1. O6 Sr1 V2 [C2/m], in the unit cell of BaV2O6: PET-OMat-S (machine-learned potential) min. optical phonon freq. at Γ (imag. as negative) 85.69 cm⁻¹
2. In4GaN5 [R-3m]: r²SCAN min. optical phonon freq. at Γ (imag. as negative) 72.82 cm⁻¹
3. Cd1 Hg4 Mg1 Te6 [P3m1], +1.5% biaxial strain parallel to (0001), zero out-of-plane strain: PET-OMat-S (machine-learned potential) min. optical phonon freq. at Γ (imag. as negative) 16.33 cm⁻¹
4. Al3 B4 N7 [R3m], at a pressure of 5 GPa: r²SCAN min. optical phonon freq. at Γ (imag. as negative) 116.8 cm⁻¹, directionally averaged lattice thermal conductivity κ_L at room temperature 55.52 W/mK, lattice contribution to the thermal conductivity normal to the c axis at room temperature 57.89 W/mK, lattice thermal conductivity in the c direction at room temperature 50.77 W/mK, orientation-averaged phonon thermal conductivity at room temperature for isotopically pure material 57.01 W/mK
5. O6 Sb1 Te1 Tl1 [P312], (0001) in-plane biaxial strain of +1%: GGA-PBEsol min. optical phonon freq. at Γ (imag. as negative) 46.01 cm⁻¹, ⟨ε_∞⟩ 4.018, direction-averaged n(0) 2.004, linear birefringence (e-ray index minus o-ray index) -0.076
6. WMnCrAl [F-43m]: MACE-MPA-0 (machine-learned potential) min. optical phonon freq. at Γ (imag. as negative) 167.2 cm⁻¹
7. Ti2N [P-3m1], on the lattice of Hf2N: HSE min. optical phonon freq. at Γ (imag. as negative) 190.2 cm⁻¹
8. Co2 Cu1 Ni3 [P-3m1], in the unit cell of Ti3Co2Cu: r²SCAN min. optical phonon freq. at Γ (imag. as negative) 82.10 cm⁻¹
9. O2 Sc1 [C2/m], uniaxial strain ε = -1.5% along [100]: r²SCAN min. optical phonon freq. at Γ (imag. as negative) 195.6 cm⁻¹
10. S6 Ti1 V1 Zr1 [P3m1]: HSE06+D3(BJ) min. optical phonon freq. at Γ (imag. as negative) 38.61 cm⁻¹
11. Cd1 Pt1 W1 [P4/nmm], (001) in-plane biaxial strain of +3%: HSE min. optical phonon freq. at Γ (imag. as negative) -36.17 cm⁻¹
12. As1 Ca2 P1 S6 [R3], +1% biaxial strain parallel to (0001), zero out-of-plane strain: r2SCAN+D3(BJ) min. optical phonon freq. at Γ (imag. as negative) 39.83 cm⁻¹